Simulation summary

According to HSE06+D3(BJ), La$_2$IBr$_5$ (space group Cm) has a bulk modulus of 27 GPa.

According to PBEsol, La6IrO12 (space group R-3) (+2.4% uniaxial strain along [0001]) (remark: without LO-TO splitting) has a highest-frequency Γ mode without LO–TO splitting of 645 1/cm.